First-principles data

Calculations on an O atom (neighbours Zn at 1.93 Å (which has 4 O), Zn at 1.99 Å (4 O), In at 2.07 Å (6 O)) in amorphous In-Zn-O with In:Zn = 5:1 (defect-free, melt-quenched sample 2, broadened by 1 eV, energy scale aligned to the experimental peak of ZnO) with r2SCAN with half a core hole (remark: not checked against measurements; a learned potential made the glass) yield a peak cross-section of the O K-edge absorption (1st of 5 peaks) of 0.94 Mb, a peak cross-section of the O K-edge absorption (2nd of 5 peaks) of 1.11 Mb, a peak cross-section of the O K-edge absorption (3rd of 5 peaks) of 0.65 Mb, a peak cross-section of the O K-edge absorption (4th of 5 peaks) of 0.50 Mb and a peak cross-section of the O K-edge absorption (5th of 5 peaks) of 0.45 Mb.

With r2SCAN with half a core hole, we obtain for an O atom (neighbours Zn at 1.97 Å (which has 4 O), Zn at 1.98 Å (4 O), Zn at 2.00 Å (3 O), In at 2.14 Å (5 O); 3.66 Å from the defect) at an O vacancy (charge 0; the missing O was bonded to 1 In and 3 Zn; nearest metals Zn at 1.6 Å, Zn at 1.7 Å, In at 2.2 Å, Zn at 2.6 Å and Zn at 3.1 Å) in amorphous In-Zn oxide (In:Zn = 1:5) (1 eV broadening, energy scale calibrated to ZnO's measured peak) (remark: not checked against measurements; a learned potential made the glass) a peak cross-section of the O K-edge absorption (1st of 4 peaks) of 0.78 Mb, a peak cross-section of the O K-edge absorption (2nd of 4 peaks) of 1.03 Mb, a peak cross-section of the O K-edge absorption (3rd of 4 peaks) of 0.63 Mb and a peak cross-section of the O K-edge absorption (4th of 4 peaks) of 0.66 Mb.

Calculations on an O atom (neighbours Ga at 1.90 Å (which has 4 O), Zn at 2.00 Å (4 O), Zn at 2.03 Å (4 O), Zn at 2.12 Å (4 O)) in amorphous Ga-Zn-O with Ga:Zn = 1:5 (defect-free, melt-quenched sample 5, broadened by 1 eV, energy scale aligned to the experimental peak of ZnO) with LAK with a full core hole on r2SCAN geometries (remark: not checked against measurements; a learned potential made the glass) yield a peak cross-section of the O K-edge absorption (1st of 2 peaks) of 1.38 Mb and a peak cross-section of the O K-edge absorption (2nd of 2 peaks) of 0.48 Mb.

With r2SCAN with a full core hole, we obtain for an O atom (neighbours Ga at 1.80 Å (which has 4 O), Ga at 1.86 Å (4 O), In at 2.50 Å (6 O)) in non-crystalline In–Ga–Zn oxide with [In]:[Ga]:[Zn] = 1:4:1 (defect-free, melt-quenched sample 1, broadened by 1 eV, energy scale aligned to the experimental peak of ZnO) (remark: not checked against measurements; a learned potential made the glass) a peak cross-section of the O K-edge absorption (1st of 4 peaks) of 1.07 Mb, a peak cross-section of the O K-edge absorption (2nd of 4 peaks) of 1.04 Mb, a peak cross-section of the O K-edge absorption (3rd of 4 peaks) of 0.46 Mb and a peak cross-section of the O K-edge absorption (4th of 4 peaks) of 0.35 Mb.

Calculations on an O atom (of a hydroxyl; neighbours Zn at 2.00 Å (which has 4 O), Zn at 2.04 Å (4 O), In at 2.46 Å (6 O); H at 0.995 Å; 1.0 Å from the defect) at interstitial H (charge +1; as a hydroxyl; nearest metals Zn at 2.5 Å, Zn at 2.5 Å, Zn at 2.6 Å, In at 2.7 Å and In at 3.2 Å) in non-crystalline In–Ga–Zn oxide with [In]:[Ga]:[Zn] = 2:1:3 (1 eV smearing, energy calibration from the experimental ZnO peak position) with r2SCAN with half a core hole (remark: not checked against measurements; a learned potential made the glass; includes a lasting rearrangement of the glass) yield a peak cross-section of the O K-edge absorption (1st of 2 peaks) of 0.94 Mb and a peak cross-section of the O K-edge absorption (2nd of 2 peaks) of 1.43 Mb.

Calculations on an O atom (neighbours Zn at 1.92 Å (which has 4 O), Zn at 2.08 Å (4 O), In at 2.16 Å (5 O), In at 2.28 Å (5 O); 3.24 Å from the defect) at an O vacancy (charge +2; the missing O was bonded to 1 In, 1 Ga and 1 Zn; nearest metals In at 2.6 Å, Zn at 2.7 Å, Zn at 2.8 Å, Ga at 2.9 Å and In at 3.1 Å) in amorphous InGaZnO4 cooled from the melt at 270 K/ps (1 eV smearing, energy calibration from the experimental ZnO peak position) with LAK with a full core hole on r2SCAN geometries (remark: not checked against measurements; a learned potential made the glass; includes a lasting rearrangement of the glass) yield a peak cross-section of the O K-edge absorption (1st of 3 peaks) of 0.99 Mb, a peak cross-section of the O K-edge absorption (2nd of 3 peaks) of 0.80 Mb and a peak cross-section of the O K-edge absorption (3rd of 3 peaks) of 0.37 Mb.